Ca-substituted Ruddlesden-Popper Sr3Ti2O7 (1 Ca on Sr sites per 2 f.u.) (stress-free, space group P1, the ideal Ruddlesden-Popper cell's axes a ≤ b, single domain at 0 K and fixed strain) was studied in DFT-PBEsol (remark: the same calculation in r2SCAN+rVV10 missed its lab check; the cell is polar, so this may be a frozen ferroelectric's response), where its mean static relative permittivity equals 106, its zero-frequency relative permittivity along a equals 175, its zero-frequency dielectric constant for E ∥ b equals 113 and its static relative permittivity along the c axis equals 31.5. Within rev-vdW-DF2, O on Te's site beside a vacancy of Te across the layer in free-standing monolayer 2H-MoTe2 is found to have a q at E_F = E_VBM + E_g/2 of 0.00 e. Within LAK on r2SCAN geometries, an O atom (bonded to 1 In and 2 Ga; 2.91 Å from the defect) at an O vacancy holding two H (charge +2; as one H on metal and a hydroxyl; the missing O was bonded to 2 In and 2 Ga; nearest metals Ga at 1.8 Å, In at 2.0 Å, Ga at 2.4 Å, In at 2.6 Å and In at 3.7 Å) in a-InGaZnO4 (cooling rate 270 K/ps) (remark: such values missed their lab check; a learned potential made the glass) is found to have a ¹⁷O quadrupolar coupling constant C_Q of 4.73 MHz. Within B2GP-PLYP-D3(BJ)//ωB97X-D3(BJ), the gas-phase ion-pair formation e⁻ + SnH3(NHtBu) → SnH2(NHtBu)⁺ + H⁻ + e⁻ (remark: not checked against measurements) is found to have a thermodynamic energy threshold E_thr at 0 K of 8.92 eV. HF-mediated Si–Ge bond scission in the SiGe model cluster SiH2(OH)-GeH3 in water (1 M etchant, 3 more waters treated explicitly, associative channel) was studied in ωB97M-V/C-PCM//B3LYP-D4 (remark: this method missed its lab check; ωB97M-V's barriers for Ge and SiGe are far above those from measured etch rates), where its largest free energy barrier at 25 °C measured from the reactants or any preceding minimum equals 69.6 kJ mol⁻¹ and its log10 of the reaction rate per bond in 1/s from the Eyring equation at 25 °C with 1 M etchant equals 0.6. Hf-substituted Ruddlesden-Popper Sr3Ti2O7 (1 Hf on Ti sites per 2 f.u.) (stress-free, space group C2, the ideal Ruddlesden-Popper cell's axes a ≤ b, single domain at 0 K and fixed strain) was studied in r2SCAN+rVV10 with PBEsol's Born charges and ε∞ (remark: this method missed its lab check; the cell is polar, so this may be a frozen ferroelectric's response), where its minimum principal static relative permittivity equals 26.4, its intermediate principal static relative permittivity equals 164 and its static dielectric constant ε_s (largest principal component) equals 165. Within DFT-r2SCAN, Mo at the (10-11)[1-210] symmetric tilt grain boundary in hcp Ru (substituting for Ru 2.3 Å from the boundary plane, one solute atom per 0.66 nm²) (remark: this method missed its lab check) is found to have an energy change on moving the solute from a substitutional site in bulk Ru to the segregation site of -0.08 eV. Within r2SCAN-D4//ωB97X-D3(BJ), the gas-phase dissociative ionization e⁻ + SiCl(NCO) → Si(NCO) + Cl⁺ + 2 e⁻ (remark: not checked against measurements) is found to have a thermodynamic energy threshold E_thr at 0 K of 17.44 eV. Within r2SCAN+rVV10, La-doped rocksalt Ga0.75Sc0.25N with 8.33% of the cation sites substituted (zero pressure, one Ga32Sc12La4N48 SQS) (remark: this method missed its lab check) is found to have an energy above the wurtzite phase of 422.3 meV per formula unit. the I⁻ + GeF⁺ ion-pair channel of gas-phase GeFI under electron impact was studied in B2GP-PLYP-D3(BJ)//ωB97X-D3(BJ) (remark: not checked against measurements), where its thermodynamic energy threshold E_thr at 0 K equals 7.46 eV. Within r2SCAN+rVV10, regular silicon-silicon bond near the interface of SiO2 on Si(001) (0.2 Å into the amorphous SiO2 from interface 2, total charge 0, reaction: Si-Si + NH3 → Si-NH2 + H-Si) (remark: one path at one site in one model; the bonds that change differ from those named; not checked against measurements) is found to have a ΔE‡ (forward) of 2.91 eV, a reverse reaction barrier of 0.80 eV and a total-energy change from initial to final state of 2.11 eV. A substitutional Cl dopant in silicon-I (most favourable atomic arrangement for each defect charge) was studied in DFT-r2SCAN (remark: the spin is unsure), where its lowest principal value of the elastic dipole tensor for q = +1, E_F = E_VBM (positive = expansive) equals 3.2 eV, its middle eigenvalue of the elastic dipole tensor, charge state +1, E_F at the valence band maximum (positive for lattice expansion) equals 7.0 eV and its highest principal component of the elastic dipole tensor, P_max (charge state +1, Fermi level at the valence band maximum, positive for expansion of the host) equals 9.1 eV.